Within r²SCAN, the (114) surface of La2TlIn (P4/mmm) is found to have a work function φ of 2.9 eV.
Within r2SCAN+rVV10, the (110) surface of Ru2FeSi (Fm-3m) is found to have a work function φ of 4.8 eV.
Within r²SCAN, a (211)-oriented Co2TaGa surface (Fm-3m) is found to have a work function φ of 4.0 eV.
Within r²SCAN, a (011)-oriented Zr3GaC surface (Cmcm) is found to have a work function φ of 3.6 eV.